Compound; Space group; Case; Theory; Remark; Result
La3AgAl3Ge2; P31m, no. 157; neutral Al interstitial (Al_{i}), 27-atom cell; r²SCAN; -; largest host-atom relaxation distance 1.091 Å
SnGeS2SeTe; P1; -; DFT-LDA; -; DOS within ~0.4 eV of E_F 0.192 states/eV per atom
Pt2Bi3Te; P-3, no. 147; substitutional Se impurity at the Te site (Se_{Te}), 1 in 6; BEEF-vdW; -; substitutional energy 0.10 eV
InAlAsSb; R3m, no. 160; substitutional Zn impurity at the Al site (Zn_{Al}), 1 in 7; WC; doubtful: it includes the strain energy of another functional's geometry; substitutional energy 1.07 eV
ZrU3S4Se4; Pm; -; GGA-PBEsol; -; volume per atom 20.0 A^3/atom
nevskite (bismuth monoselenide); -; substitutional Nb impurity at the Bi site (Nb_{Bi}) (site 1 of 3), 1 in 18; HSE06+D3(BJ); doubtful: the moment doesn't fit the electron count, so bands are partly filled on this k-mesh; "computed HOMO-LUMO gap 0.000 eV; total spin magnetic moment of the cell 1.5 μ_B; largest on-site spin moment 1.384 μ_B"
PtTe(101); P4_2/mmc, no. 131; 10.2 Å film; mBEEF; doubtful; DOS within ~0.2 eV of E_F 0.139 states/eV per atom
monazite-type lead selenate(001); -; 7.0 Å film; HSE; -; γ_surf 0.21 J/m^2
TiPdIn; P-62m, no. 189; -; r²SCAN; doubtful; minimum optical phonon frequency ω_min at the Γ point (imaginary modes negative) 75.91 cm-1
Na2MnSnO4; P2/m, no. 10; -; PBEsol+DMFT; -; "max. long-lived d moment (PM state) 4.842 μ_B; largest instantaneous d-shell magnetic moment 4.857 μ_B"
Sc2TeSe; P-6m2; (11-20) surface, 3.9 Å film; HSE; -; vacuum work function 3.65 eV
In2Te; Cmcm, no. 63; -; PET-MAD-S 1.6 (machine-learned potential); -; volume per atom 30.6 A^3/atom
CuI2O6; P21/m; neutral Cu vacancy, 36-atom cell, from the pure elements; r²SCAN+rVV10; -; energy of formation 3.84 eV
Ta4Nb3V; P4/mmm, no. 123; neutral antisite Nb on the vanadium sublattice (Nb_{V}), 32-atom cell, from the pure elements; MACE-MPA-0 (machine-learned potential); -; energy of formation -0.01 eV
MnCr2SnO6; R3, no. 146; substitutional Bi impurity at the Mn site (Bi_{Mn}), 1 in 4; HSE; -; "computed largest spacing between adjacent energy levels near the Fermi level 2.966 eV; computed HOMO-LUMO gap 0.000 eV; total spin magnetic moment of the cell 9.995 μ_B; largest on-site spin moment 4.558 μ_B"
V2Pd2C; R-3m; (10-11) surface, 7.3 Å film; HSE; -; DOS within ~0.2 eV of E_F 0.554 states/eV per atom
Ta4CuTe4Se4; I-4m2, no. 119; substitutional Ru impurity at the Ta site (Ru_{Ta}), 1 in 8; optPBE-vdW; -; substitutional energy 0.50 eV
Ti4AuIn3; P4/mmm, no. 123; -; r²SCAN+SOC; -; DOS within ~0.2 eV of E_F 0.809 states/eV per atom
Sc5Ru4In; P4/mmm; (110) surface, 4.5 Å film; HSE; doubtful; DOS within ~0.2 eV of E_F 0.544 states/eV per atom
NiWO4 (nickel tungstate); P2_1/c, no. 14; (010) slab, 4.7 Å film; HSE; -; conduction band minimum below the vacuum level 4.59 eV
TaRh3; P6_3/mmc, no. 194; -; rVV10; -; DOS within ~0.4 eV of E_F 0.798 states/eV per atom
Pt4CuGa(100); C2/m, no. 12; 16.5 Å film; r²SCAN; -; DOS within ~0.2 eV of E_F 0.586 states/eV per atom
BaYCo4P4(101); P4/mmm, no. 123; 14.1 Å film; HSE; doubtful: it includes the strain energy of another functional's geometry; γ_surf 1.14 J/m^2
LiSb3O8; P2_1/c, no. 14; substitutional Pd impurity at the Li site (Pd_{Li}), 1 in 4; HSE; doubtful: the moment doesn't fit the electron count, so bands are partly filled on this k-mesh; "computed largest spacing between adjacent energy levels near the Fermi level 1.145 eV; computed HOMO-LUMO gap 0.000 eV; total spin magnetic moment of the cell 1.5 μ_B; largest on-site spin moment 1.375 μ_B"